Calculations on an O vacancy with added H near the interface of SiO₂ on relaxed Si₀.₂₅Ge₀.₇₅(001) (within non-crystalline SiO₂, 0.0 Å from interface no. 1) with TASK (remark: one site in one model; one charge is only metastable; the same calculation in HSE06 missed its lab check) yield an ε(0/-1) − E_VBM, Si₀.₂₅Ge₀.₇₅ of -0.11 eV.